Computed values

a single Al adatom on bare α-Al2O3(0001) by transition-state theory on r²SCAN+rVV10 (remark: this method missed its lab check on barriers; the prefactor is assumed, and may be tenfold off) → hop frequency per pathway in the easiest direction at 25 °C 0.0093 s⁻¹, hop frequency per pathway in the easiest direction at 100 °C 11 s⁻¹, hop frequency per pathway in the easiest direction at 250 °C 39000 s⁻¹, hop frequency per pathway in the easiest direction at 400 °C 3.8e+06 s⁻¹
polar orthorhombic (Pca21) HfO2 with La on 6.25% of the cation sites and Nb on 6.25% of the cation sites, (001) film at +2% biaxial strain, one quasi-random Hf28La2Nb2O64 cell, uniform polarization reversal with oxygen crossing the cation planes, through Pbcm by r²SCAN+rVV10 → mean anion displacement between the two polarization states, relative to the cations 0.752 angstrom, effective anion charge averaged over the switching path -2.09 e
Hf substituted for one N atom 4.8 Å below the N-terminated ε-TaN(101̄1) surface, Hf relaxes off the site by rev-vdW-DF2 (remark: metastable, as a structure with a displaced host atom lies over 1 eV lower) → Δz of Hf from the topmost clean-surface atoms (positive outward) -4.49 angstrom, displacement Δr of Hf from its nominal lattice site 0.95 angstrom, nearest Hf–N separation 2.28 angstrom, nearest Hf–Ta separation 2.34 angstrom, partial charge on Hf from Bader analysis 0.42 e, maximum host-atom displacement 0.72 angstrom
Pd2Si in P-62m, Fe2P-type structure, in tension along [10-10], other stresses relaxed by r²SCAN (remark: past the first instability in r2SCAN) → lateral strain ε_lat parallel to [1̄21̄0] at 35% axial extension -2.0 %, lateral strain ε_lat parallel to [1̄21̄0] at 37.5% axial extension -2.4 %, lateral strain ε_lat parallel to [1̄21̄0] at 40% axial extension -2.8 %, lateral strain ε_lat parallel to [1̄21̄0] at 42.5% axial extension -3.0 %, lateral strain ε_lat parallel to [1̄21̄0] at 45% axial extension -3.2 %, lateral strain ε_lat parallel to [1̄21̄0] at 47.5% axial extension -3.3 %
InP in F4̄3m, ordered alloy with Y substituting for 1 of 8 In atoms, neutral In7YP8 cell of symmetry F-43m, in tension along [111], other stresses relaxed by r²SCAN → energy relative to the unstrained structure at 15% tensile strain 148.1 meV/atom, energy relative to the unstrained structure at 15.8% tensile strain 160.6 meV/atom, energy relative to the unstrained structure at 16.2% tensile strain 168.9 meV/atom, energy relative to the unstrained structure at 16.9% tensile strain 179.4 meV/atom, energy relative to the unstrained structure at 17.5% tensile strain 189.3 meV/atom
PbF₂(111) in the β phase, reaction Pb(TMEDA)* + 2 F* → Pb vacancy + PbF2(TMEDA)(g) (TMEDA = tetramethylethylenediamine) at a top Pb atom (originally bonded to 7 F), 1.35 nm² cell by ωB97M-V//r²SCAN+rVV10 (remark: not checked against measurements; the vacancy's form may be peculiar to r2SCAN+rVV10) → desorption energy of the volatile etch product 2.58 eV
bare NiSi(010), in the setting Pnma, whose b is the shortest axis, C atom (bonded to 3 H and C; one of 4 alike) of intact adsorbed Hf(NEtMe)4, coverage 0.44 per nm² by r²SCAN on r²SCAN+rVV10 geometries (remark: the thin slab distorts; the surface is metastable, as it has a lower form; a charge-transfer final state, so the main line may lie higher) → Bader charge of C with the core hole (hole charge included) -1.14 e, ΔN_Bader of the adsorbate (core-hole state minus ground state, overestimates charge transfer) 0.62
amorphous indium gallium zinc oxide with an atomic ratio of In:Ga:Zn = 1:2:1, Zn atom (neighbours O at 1.91, 1.94, 2.05 and 2.32 Å; nearest metal Ga at 3.00 Å; 2.55 Å from the defect) at an O vacancy (charge +2; the missing O was bonded to 1 In, 1 Ga and 1 Zn; nearest metals Zn at 2.5 Å, In at 2.8 Å, Ga at 2.9 Å, Ga at 3.2 Å and Zn at 3.3 Å) by r²SCAN (remark: not checked against measurements; a learned potential made the glass; without the cell's charged background, about 0.2 eV higher per unit of positive charge; with the core hole its sign may differ) → Zn 1s binding energy shift in the initial-state approximation, relative to the Zn mean in the pristine film 0.71 eV, initial-state ΔBE(Zn 1s) vs. the same atom without the defect 0.62 eV
otherwise chlorine-terminated Si(001)-2×1 surface, reaction P(SiH3)3(g) → P(SiH3)2* + SiH3* (dissociative adsorption) at the two atoms of one dimer (bare Si and bare Si), 2.36 nm² cell by r²SCAN+rVV10 (remark: not checked against measurements) → adsorption energy E_ads of the reactant (negative = exothermic) -1.36 eV, product energy relative to the isolated reactants -2.25 eV
amorphous gallium-zinc oxide (1:1 Ga:Zn), Ga atom (with a share of the trapped electrons; neighbours O at 1.86, 1.90 and 1.95 Å; nearest metal Zn at 2.40 Å; 4.0 Å from the defect) at interstitial H (charge -1; as a hydroxyl; nearest metals Zn at 2.4 Å, Ga at 2.4 Å, Zn at 2.4 Å, Zn at 2.6 Å and Ga at 3.2 Å) by r²SCAN (remark: a learned potential made the glass; metals trap two of the electrons; includes a lasting rearrangement of the glass) → change in s-orbital occupation in the atomic sphere relative to the same atom in the defect-free structure 0.13
wurtzite GaN, As interstitial (Asᵢ), charge +3, no free-carrier scattering, 1e20 defects/cm³, averaged over directions by PBEsol (partly with r²SCAN force constants) + T-matrix and Boltzmann transport (remark: the same calculation in r2SCAN missed its lab check on dopants that give free carriers; the defect's scattering is probably a little low; rough, as an atom is too loosely held to be harmonic) → LTC at 300 K with a 20 nm boundary MFP 12.7 W/(m·K), LTC at 300 K with a 100 nm boundary MFP 23.8 W/(m·K), LTC at 300 K with a 1000 nm boundary MFP 40.2 W/(m·K)
reaction Ru(CH3)Cp(CO)2* + O* → Ru(CH2)Cp(CO)2* + OH* on Ru(0001) precovered with 10.1 O per nm², 1.59 nm² cell by RPBE//rev-vdW-DF2 (remark: the barrier may be too high, as the path starts above the reactants' lowest state) → activation energy relative to the separately adsorbed reactants 0.60 eV
thermal ALD of Ni2Si on Ni-terminated δ-Ni2Si(100) (axes b < a < c) from Ni(EtCp)2, then SiH2Cl2, doses: 10 Pa for 2 s then 100 Pa for 10 s, with 5 s purges by a mean-field microkinetic model on rev-vdW-DF2 (worse than guessing on published processes) (remark: this model missed its lab check; growth from the precursor alone may be false; the model has no sink for the precursor's carbon, so any that stays limits growth; some by-products' volatility is assumed; unlimited, CVD-like growth from an endless supply of gas, off the film's composition, with solid C favoured; not yet steady) → net Ni GPC at 300 °C 0.39 atoms/nm², net Si GPC at 300 °C 0.74 atoms/nm²
CH₃OH(ads) → CH₂OH(ads) + H(ads) on Mo(321) at a Cl precoverage of 7.2 nm⁻², 1.11 nm² cell by rev-vdW-DF2 (remark: not checked against measurements) → energy of reaction with all species adsorbed separately 0.06 eV
bare InAs(110), etch step HF(g) → F (on 1 In) + H (on 1 As) (HF splitting its H-F bond, starting over In and As), 1.57 nm² cell by HSE06-D3(BJ)//r²SCAN+rVV10 (remark: not checked against measurements) → adsorption energy E_ads before reaction (negative = exothermic) -0.50 eV, ΔE (separated reactants → product) -0.29 eV, E_product,min − E_reactants for the same dissociation, product bonding not necessarily as written -0.51 eV
single Rh adatom at an A-type step on Rh(111) with Sn in every other edge site by transition-state theory on PBEsol (remark: the same calculation in r2SCAN+rVV10 missed its lab check on barriers; the added element's arrangement is assumed; the prefactor is assumed, and may be tenfold off; only a scale, as the barrier is under 3 kT) → per-path rate constant for interlayer exchange down the step at 400 °C 2.4e+11 s⁻¹